DFT results

## chalcopyrite ZnGeN$_{2}$ (110), slab thickness = 8.0 Å
MACE-MPA-0 (machine-learned potential) results
surface energy: 1.64 J/m^2

## PtLa$_{2}$MgO$_{6}$ (P2$_{1}$/c, No. 14), magnesium-site calcium, substituted fraction x = 1/4
DFT (r2SCAN) results
ΔE$_{sub}$: 0.19 eV

## Pd$_{2}$AsTe (11-20) (P-6m2, No. 187), slab thickness = 4.0 Å
WC results
remark: doubtful
mean density of states in a window of roughly ±0.2 eV centred on E$_{F}$: 0.741 states/eV per atom

## AlWTaTi (110) (F-43m, No. 216), slab thickness = 6.7 Å
DFT (r2SCAN) results
calculated E$_{g}$: 0.00 eV

## Pt$_{6}$Y$_{2}$Si (110) (C2/m, No. 12), slab thickness = 9.5 Å
r2SCAN+SOC results
vacuum work function: 3.84 eV

## ZnCo$_{2}$Hf$_{2}$, (010) thin film, about 10 Å thick, orientation given in the ordered crystal's axes, with iron in place of the outermost cobalt
DFT-PBEsol results
vacuum work function: 4.10 eV

## Mn$_{2}$SrSi$_{2}$ (Fmmm, No. 69)
DFT (r2SCAN) results
calculated E$_{g}$: 0.00 eV

## HfCo4As2 (P42/mnm), (100) surface, 10.4 Å film
HISS results
remark: doubtful
vacuum work function: 4.65 eV